DFT results

MS0 predicts that Fe7Pb (space group I4/mmm) has a magnetization M of 2.23 μ_B/atom.
hybrid DFT (HSE06) predicts that MgMnMo2O8 (space group P2) (+1% biaxial strain parallel to (010)) has a longest center-to-vertex distance in the O coordination polyhedron of 2.184 Å and a strain along the (010) plane normal of -0.892 %.